DFT results

DFT (PBE) gives Al4P3As (#160) (remark: without LO-TO splitting) a highest zone-center phonon frequency of 448 cm⁻¹.
DFT-LDA gives Al8P3As5 (#6) (uniaxially strained by -3.6% along [001]) a volume of 21.0 Å³ per atom.
optB88-vdW gives GeS2 (germanium disulfide) (#205) a lowest optical phonon at the zone centre (negative if imaginary) of -43.90 cm⁻¹.
DFT (PBE) predicts that intermetallic AgNiPdSn (#156) (remark: doubtful) has a density of states within about 0.2 eV of the Fermi level of 0.630 states/eV per atom.